First-principles data

r2SCAN+rVV10 gives PdSe2 on MoTe2 an interface binding energy of 16.2 meV Å⁻², a vdW gap width of 3.50 Å and an interfacial dipole shift of 0.112 eV. r2SCAN+rVV10 gives SnSe2/ZrS3 bilayer an interface binding energy of 14.5 meV Å⁻², a vdW gap width of 3.40 Å and an interfacial dipole shift of 0.0762 eV. r2SCAN+rVV10 predicts that HfSSe/Mo0.25W0.75Te2 bilayer (remark: unreliable, as it has next to no gap) has an interface binding energy of 15.8 meV Å⁻², a vdW gap width of 3.67 Å and an interfacial dipole shift of 0.153 eV. r2SCAN+rVV10 predicts that YOBr/MoSi2N4 bilayer has an interface binding energy of 15.0 meV Å⁻², a vdW gap width of 3.38 Å and an interfacial dipole shift of 0.0149 eV. r2SCAN+rVV10 predicts that BN/BiI3 bilayer has an interface binding energy of 11.8 meV Å⁻², a vdW gap width of 3.60 Å and an interfacial dipole shift of -0.103 eV. r2SCAN+rVV10 gives In2Se3-tet on BiTeBr an interface binding energy of 10.3 meV Å⁻², a vdW gap width of 3.44 Å and an interfacial dipole shift of 0.00945 eV. r2SCAN+rVV10 predicts that CH on ZrSSe (remark: unreliable, as it has next to no gap) has an interface binding energy of 13.9 meV Å⁻², a vdW gap width of 2.77 Å and an interfacial dipole shift of -0.491 eV. r2SCAN+rVV10 gives MoS2 on SiH an interface binding energy of 9.92 meV Å⁻², a vdW gap width of 2.69 Å and an interfacial dipole shift of 0.0348 eV.